Calculated properties

diffusion of the pair of substitutional Al and a vacancy on Si sites along the Σ11 (113)[1-10] symmetric tilt grain boundary in fluorite CoSi2 was studied in DFT (PBEsol) (remark: not checked against measurements), where its energy of the defect at the boundary minus that of the same defect in bulk CoSi2 equals -2.42 eV.

Within DFT (r2SCAN), diffusion of the Si self-interstitial along the coincidence interface of Si-terminated CoSi2(111) with Ti(0001) (commensurate 7:12 supercell, rotated 10.9°, with Ti strained -2.2%/-2.2%) (remark: this method missed its lab check; an idealized interface; may depend on the cell's width; metastable, as the host can rebuild around the defect; the host has moments that may be an artifact; the defect probably lies lower away from the interface; not relaxed in its magnetic state; the defect's lowest form includes an antisite, and might come apart; the interface was relaxed in a higher electronic state) is found to have an energy of the defect at the boundary minus that of the same defect in bulk CoSi2 of -1.11 eV.